{"compound": "V2ReCo", "space_group": "Fm-3m", "method": "r²SCAN", "mass density [g/cm^3]": 11.10, "energy above the convex hull of competing phases [meV/atom]": 49, "energy of cohesion [eV atom⁻¹]": 5.66, "DOS at the Fermi level [per eV per atom]": 0.40}
{"compound": "hexagonal C5GaHf4Ta2", "space_group": "P6_3/mmc", "method": "r²SCAN", "shear modulus G [GPa]": 171, "Young's modulus (Y) [GPa]": 410}
{"compound": "scheelite CaWO4 (001)/orthorhombic GeAsSe (001) stack", "method": "r2SCAN+rVV10", "separation work [J/m2]": 0.336, "minimum distance across the interface d_min [Å]": 3.10, "dipole potential step across the interface [eV]": 0.258}
{"compound": "Ta8Ni7B6", "space_group": "R-3", "method": "r²SCAN", "heat of formation [eV atom⁻¹]": -0.30}
{"compound": "single-layer ZrS2 on a MoSi2 (110) electrode", "method": "r2SCAN+rVV10 with HSE06 band edges", "remark": "this method failed a lab check: a barrier's change between two contacts, against spectra", "E_c − E_F at the interface [eV]": 0.351, "E_F − E_v at the interface [eV]": 1.64}
{"compound": "cubic ZnSe (100)/rhombohedral NaHoS2 (10-14) interface", "method": "r2SCAN+rVV10 with HSE06 band edges", "remark": "4f levels left out", "valence band discontinuity ΔE_v (positive if higher in ZnSe) [eV]": 0.895, "conduction band discontinuity ΔE_c (positive if higher in ZnSe) [eV]": 0.126}
{"compound": "body-centered tetragonal In (101)/tetragonal BaWO4 (001) stack", "method": "r2SCAN+rVV10", "remark": "this method failed a lab check: work of separation", "separation work [J/m2]": 0.370}
{"compound": "rock-salt KI (100)/rhombohedral Ga7Te10 (01-12) interface", "method": "r2SCAN+rVV10 with HSE06 band edges", "valence band discontinuity ΔE_v (positive if higher in KI) [eV]": -1.20, "conduction band discontinuity ΔE_c (positive if higher in KI) [eV]": 2.02}
{"compound": "orthorhombic LaYO3 (001)/SiC (110) [F-43m] stack", "method": "r2SCAN+rVV10", "separation work [J/m2]": 2.42, "minimum distance across the interface d_min [Å]": 1.66, "dipole potential step across the interface [eV]": -2.28}
{"compound": "cubic TiC (100)/hexagonal VB2 (10-11) stack, coincidence cell 2", "method": "r2SCAN+rVV10", "separation work [J/m2]": 2.56, "minimum distance across the interface d_min [Å]": 1.58, "ΔΦ (TiC relative to VB2) [eV]": -0.137}
{"compound": "rhombohedral CsHf3N16ScZr8", "space_group": "R-3m", "method": "r²SCAN", "heat of formation [eV atom⁻¹]": -1.73}
{"compound": "rock-salt KH (100)/tetragonal Sr2TiO4 (001) interface, coincidence cell 2", "method": "r2SCAN+rVV10 with HSE06 band edges", "valence band discontinuity ΔE_v (positive if higher in KH) [eV]": -0.117, "conduction band discontinuity ΔE_c (positive if higher in KH) [eV]": 0.855}
{"compound": "tetragonal CaErIr2", "space_group": "P4/mmm", "method": "r²SCAN", "mass density [g/cm^3]": 12.71, "energy above the convex hull of competing phases [meV/atom]": 134, "DOS at the Fermi level [per eV per atom]": 0.41}
{"compound": "hexagonal BNiTa", "space_group": "P-62m", "method": "r²SCAN", "net magnetic moment μ [μB per atom]": 0.00}
{"compound": "interface of Zn0.5Cd0.5Se with CdS grown on InP(001)", "method": "HSE06 + SOC", "conduction band discontinuity ΔE_c (positive if higher in CdS) [eV]": -0.213, "valence band discontinuity ΔE_v (positive if higher in Zn0.5Cd0.5Se) [eV]": 0.554, "computed band gap of Zn0.5Cd0.5Se [eV]": 1.75, "computed band gap of CdS [eV]": 2.09}
{"compound": "Fm-3m SrS(100) on I4/mmm Ba2SnO4(001)", "method": "r2SCAN+rVV10 with HSE06 band edges", "valence band discontinuity ΔE_v (positive if higher in SrS) [eV]": 1.57, "conduction band discontinuity ΔE_c (positive if higher in SrS) [eV]": 0.567}